Calculated properties

gaseous BeH2⁺, doublet, in loosely held pieces, cation of: beryllium dihydride; ωB97X-D3(BJ); harmonic wavenumber (mode 1 of 3 in ascending order): 639 cm-1; harmonic wavenumber (mode 2 of 3 in ascending order): 714 cm-1; harmonic wavenumber (mode 3 of 3 in ascending order): 4078 cm-1
clean m-ZrO2(-111); PBEsol ΔSCF on r2SCAN+rVV10 geometries (remark: its lab check passed, but had no case like this); core-level O 1s binding energy (interior line, about 4 Å deep, from the vacuum level, calibrated to one measured line): 535.34 eV
amorphous SiO2 on an amorphous InGaZnO4 substrate (structural model 2), O atom (bonded to 1 Si at 1.58 Å and 1 In at 1.98 Å with an angle of 141°; 0.2 Å into the amorphous InGaZnO4 from the interface) in a stack; PBEsol ΔSCF on HSE06 geometries (remark: atoms' shifts narrowly missed their lab check; one small model of the interface); core-level O 1s binding-energy shift (relative to the mean line inside the amorphous InGaZnO4): 0.31 eV; initial-state part of the O 1s shift (relative to the mean line inside the amorphous InGaZnO4): -0.61 eV; final-state (screening) part of the O 1s shift (relative to the mean line inside the amorphous InGaZnO4): 0.92 eV
Cl-terminated Si0.5Ge0.5(100)-(2×1) (one Cl per dimer atom) after adsorption of 19.6 O atoms/nm², reaction 1/2 O2(g) → O(surface), periodic surface cell, 1.23 nm² in area; rev-vdW-DF2//r2SCAN+rVV10 (remark: r2SCAN+rVV10 missed its lab check on metals; a rebuilt layer, which a real surface needn't reach; one random arrangement of the alloy); mean reaction energy (from zero up to this coverage): -3.76 eV; mean reaction energy (from 13.1 per nm² up to this coverage): -3.86 eV
amorphous InGaZnO4, O atom (bonded to 2 In and 1 Ga; 3.43 Å from the defect) at an O vacancy holding one H (charge -1; as H on metal; the missing O was bonded to 2 Ga and 1 Zn; nearest metals In at 2.0 Å, In at 2.1 Å, In at 2.4 Å, Ga at 2.8 Å and Ga at 3.5 Å); LAK on r2SCAN geometries (remark: such values missed their lab check; a learned potential made the glass; it may ionize in a larger cell; metals trap two of the electrons, and in HSE06 such forms are almost never as stable as charge +1); quadrupole coupling C_Q of ¹⁷O: 5.12 MHz
6-atom cobalt cluster on oxygen-covered Ru(0001) (1/4 monolayer, hcp hollows, 2×2); r2SCAN+rVV10 (remark: the slab's magnetism may be an artefact; this method missed its lab check; reactions weren't searched for, so a lower one may exist); energy of a form that breaks surface bonds, relative to the lowest intact form: -1.65 eV
[Ru(NH3)2(H2O)4]2+ cation in aqueous media, singlet state, octahedral geometry; B3LYP-D4/C-PCM with 12 explicit outer waters; mean bond length from Ru to ammonia: 2.108 Å; mean bond length from Ru to water: 2.180 Å; number of hydrogen bonds donated to the outer waters: 11; number of hydrogen bonds accepted from the outer waters: 3
beta-Si3N4 (P63/m), Si on N's site next to interstitial H, charge -1, spin 1/2, on the N site with 3 Si at a mean 1.74 Å, about C1 symmetry, nucleus: N with 3 Si at 1.71 to 1.77 Å, 3.26 Å from the atom with the most spin; PBEsol on HSE06 geometries (remark: this charge is never the stable one); isotropic ¹⁴N hyperfine coupling a: 14.5 MHz; axial ¹⁴N hyperfine coupling b (A∥ = a + 2b): 1.16 MHz; quadrupole coupling eQVzz/h of ¹⁴N: -1.97 MHz; net spin on the atom (in its Voronoi cell): 0.033 electrons
gas-phase reaction TaI5 + SiH4 → TaHI4 + SiH3I; ωB97M-V//PBE0-D3(BJ) (remark: not checked against measurements); activation enthalpy at 298 K (one step, from separated reactants): 62.0 kJ/mol; Gibbs energy of activation at 298 K and 1 bar (one step, from separated reactants): 104 kJ/mol; Gibbs energy of activation at 500 K and 1 bar (one step, from separated reactants): 133 kJ/mol; Gibbs energy of activation at 700 K and 1 bar (one step, from separated reactants): 163 kJ/mol
the reactant complex of the gas-phase protolysis AlCl3 + H2O2 → Al(OOH)Cl2 + HCl, singlet; ωB97X-D3(BJ); H-Cl distance (bond that the reaction forms): 2.26 Å; H-Cl Mayer bond order (bond that the reaction forms): 0.09
amorphous oxide of In and Zn in the atomic ratio 1:3, In atom (bonded to 6 O; 3.16 Å from the defect) at an O vacancy holding one H (charge -1; as H on metal; the missing O was bonded to 1 In and 3 Zn; nearest metals Zn at 1.5 Å, Zn at 2.0 Å, Zn at 2.1 Å, In at 2.1 Å and In at 3.5 Å); r²SCAN (remark: not checked against measurements; a learned potential made the glass; it may ionize in a larger cell; metals trap two of the electrons, and in HSE06 such forms are almost never as stable as charge +1; without the cell's charged background, about 0.2 eV higher per unit of positive charge; with the core hole its sign may differ); initial-state In 1s binding-energy shift (relative to its element's mean in the defect-free film): 0.15 eV; initial-state In 1s binding-energy shift (relative to the same atom without the defect): 0.16 eV
amorphous Al2O3/amorphous InGaZnO4 heterostructure, O atom (bonded to 3 Al at 1.78 to 1.84 Å; 2.4 Å from the defect's centre; 5.3 Å into the amorphous Al2O3 from the interface) at an O vacancy (charge 0; 5.1 Å into the amorphous Al2O3 from the interface) in a stack; r2SCAN ΔSCF on HSE06 geometries (remark: atoms' shifts narrowly missed their lab check; one small model of the interface; the band offset between the layers probably has the wrong sign); core-level O 1s binding-energy shift (relative to the mean line inside the amorphous InGaZnO4 without the defect): 0.60 eV
a 3-atom In cluster on bare GaN(10-10), lowest flat-lying form; r2SCAN+rVV10; shortest In-In distance within the cluster: 2.89 Å; shortest distance to a surface N atom: 2.27 Å; net Bader charge on the cluster: 1.16 e; net Hirshfeld spin moment on the cluster: 0.5 μB; adhesion energy against the free cluster frozen in this shape (positive if bound): 5.35 eV
Ir(211) with adsorbed cyclo-C(CH2)CHCHCHCH; rev-vdW-DF2 (remark: this method missed its lab check); adsorption energy (negative if bound): -4.04 eV; formation energy (against CH4(g) and H2(g)): 3.79 eV
dried amorphous SiO2 surface with strained, exposed Si and a free OH density of 1.4 nm⁻², F atom (bonded to Hf, and to Si of the surface) of intact adsorbed HfF4, surface coverage 0.69 nm⁻²; r2SCAN ΔSCF on r2SCAN+rVV10 geometries (remark: not checked against measurements; one small patch, and a learned potential made the glass; the surface is metastable, as it has a lower form; partly dissociated, with a bond stretched by over 18%; at best metastable, as a reacted form is lower); core-level F 1s binding-energy shift (relative to F bonded to Hf in gaseous HfF4): 0.19 eV; initial-state part of the F 1s shift (relative to F bonded to Hf in gaseous HfF4): 0.84 eV; final-state (screening) part of the F 1s shift (relative to F bonded to Hf in gaseous HfF4): -0.65 eV
amorphous oxide of Ga and Zn in the atomic ratio 1:5, O atom (bonded to 4 Zn; 3.94 Å from the defect) at interstitial H (charge -1; as H on metal; nearest metals Zn at 1.6 Å, Zn at 1.7 Å, Zn at 3.2 Å, Zn at 3.2 Å and Zn at 3.2 Å); r²SCAN (remark: not checked against measurements; a learned potential made the glass; usually not the lowest form at this charge; without the cell's charged background, about 0.2 eV higher per unit of positive charge; with the core hole its sign may differ); initial-state O 1s binding-energy shift (relative to its element's mean in the defect-free film): -0.47 eV; initial-state O 1s binding-energy shift (relative to the same atom without the defect): -0.15 eV
Si, defect pair of interstitial manganese and a substitutional gallium impurity, most favourable atomic arrangement for each defect charge; DD-r2SCAN; relaxation volume (charge 0): 8.5 Å³; slope of the formation energy with tensile biaxial strain in the (001) plane (charge 0, minimum over orientations): -74 meV/%; slope of the formation energy with tensile biaxial strain in the (001) plane (charge 0, maximum over orientations): -62 meV/%; slope of the formation energy with tensile strain under uniaxial stress along [110] (charge 0, minimum over orientations): -35 meV/%; slope of the formation energy with tensile strain under uniaxial stress along [110] (charge 0, maximum over orientations): -24 meV/%
zinc-blende GaP (F-43m), O on P's site, net spin 0 μB at charge +1 and 1 μB at charge 0; DD-r2SCAN (remark: this level is far from its measurements; such values missed their lab check); vertical emission energy if radiative (electron capture at charge +1): 0.67 eV; vertical photoionization energy (electron release from charge 0): 1.46 eV; vertical emission energy if radiative (hole capture at charge 0): 0.90 eV; vertical photoionization energy (hole release from charge +1): 1.68 eV
the reaction Mo(OH)* → Mo* + OH* on Mo/N-terminated β-Mo2N(001); harmonic transition-state theory on RPBE//rev-vdW-DF2; log10 of the forward rate constant in s⁻¹ (200 °C): -0.7; log10 of the forward rate constant in s⁻¹ (300 °C): 1.5; log10 of the forward rate constant in s⁻¹ (400 °C): 3.0; log10 of the backward rate constant in s⁻¹ (300 °C, per site at unit coverages): 11.3
amorphous ZrO2/amorphous Al2O3 heterostructure, Al atom (bonded to 5 O at 1.83 to 1.95 Å; 4.4 Å from the defect's centre; 1.0 Å into the amorphous Al2O3 from the interface) at interstitial H (charge +1; 2.2 Å into the amorphous Al2O3 from the interface) in a stack; PBEsol ΔSCF on HSE06 geometries (remark: atoms' shifts narrowly missed their lab check; one small model of the interface; includes a wider rearrangement of the stack; the frozen core made Al's shifts 12% off in test molecules); core-level Al 2p binding-energy shift (relative to the mean line inside the amorphous Al2O3 without the defect): 0.34 eV; initial-state part of the Al 2p shift (relative to the mean line inside the amorphous Al2O3 without the defect): 0.64 eV; final-state (screening) part of the Al 2p shift (relative to the mean line inside the amorphous Al2O3 without the defect): -0.30 eV
splitting of SiF2CH3* into CH3* and SiF2* on the NiSi2(111) surface with silicon as the outermost layer; rev-vdW-DF2 (remark: this method missed its lab check); activation barrier from the adsorbed reactant: 1.53 eV
the gas-phase ion-pair formation e⁻ + Hdmap → CH3CH(CH2)OH⁺ (rearranged) + NMe2⁻ + e⁻, parent molecule: 1-dimethylamino-2-propanol; PBE0-D3(BJ)//ωB97X-D3(BJ) (remark: not checked against measurements); thermochemical threshold energy at 0 K: 8.63 eV
single Rh adatom on Rh(111) with a 3:1 Rh:Ti mixed surface layer; GGA-PBEsol (remark: the added element's arrangement is assumed); distance to the nearest Rh atom (at the easiest hop's saddle): 2.39 Å; height above the clean surface's outermost atom (at the easiest hop's saddle): 1.90 Å; Bader charge (at the easiest hop's saddle): -0.17 e; magnitude of its Hirshfeld spin moment (at the easiest hop's saddle): 0.00 μB
amorphous Ga2O3, O atom (bonded to 3 Ga; 3.14 Å from the defect) at interstitial H (charge +1; as a hydroxyl; nearest metals Ga at 2.4 Å, Ga at 2.5 Å, Ga at 2.6 Å, Ga at 2.7 Å and Ga at 3.2 Å); r²SCAN (remark: not checked against measurements; a learned potential made the glass; without the cell's charged background, about 0.2 eV higher per unit of positive charge; with the core hole its sign may differ); initial-state O 1s binding-energy shift (relative to its element's mean in the defect-free film): 0.65 eV; initial-state O 1s binding-energy shift (relative to the same atom without the defect): 0.28 eV